Simulation summary

Mg₈Ag₆Sn, (101̄1)-cut slab, ~13 Å thick, indexed on the ordered crystal's axes; PBEsol; calculated VBM–CBM gap 0.0 eV
Ta₂WCu (P4/mmm, No. 123); r²SCAN; lattice constant a 3.252 Å; lattice parameter c 6.026 Å; ρ_calc 15.87 g/cm³; mean nearest-neighbour distance 2.745 Å; shortest interatomic distance 2.740 Å
Pb₄CdS₃Se₂ (R3m, No. 160), (112̄0) surface plane, 4.2 Å thick film; r²SCAN; ionization potential (IP) 5.1 eV
MgCdSSe (Pmn21), (100) surface, 10.4 Å film; HSE06; mean nearest-neighbour distance 2.475 Å; z_max − z_min of the slab's atomic positions 8.965 Å; shortest interatomic distance 2.362 Å
BaTiO3 (C2/c); HISS+SOC; calculated direct band gap 6.670 eV; vs observed: BaTiO3 (tetragonal, P4mm): smallest direct gap = 3.13 eV (single crystal, 298 K, from k^2 extrapolation, optical absorption edge)
Ba₂Sr₃In₅Sn (P6̄m2, No. 187), neutral missing Sr atom (14-fold site), supercell size: 33 atoms; HSE06; DOS near E_F (about ±0.4 eV) 0.348 states/eV per atom
TiAl₈ (I4/mmm, No. 139), (001) surface plane, 3.9 Å thick film; GAM; E_vac − E_F 4.2 eV
tetragonal scheelite bismuth vanadate; LDA; calculated direct band gap 2.130 eV